H-capped silicon (100)-(2×1) surface, one H on each atom of the dimers, reaction Si-H* + Hacac → Si-acac* + H2 (Hacac = acetylacetone (enol)), 1.18 nm² cell, gas at 10 Pa by transition-state theory on HSE06-D3(BJ)//r2SCAN+rVV10 (remark: r2SCAN+rVV10 missed its lab check on sticking probabilities; a higher saddle may lie on the way) => log10 of the net rate per site in s⁻¹, ignoring competing reactions (150 °C) -11.6, log10 of the net rate per site in s⁻¹, ignoring competing reactions (250 °C) -9.5, log10 of the net rate per site in s⁻¹, ignoring competing reactions (350 °C) -8.0, log10 of the net rate per site in s⁻¹, ignoring competing reactions (450 °C) -6.9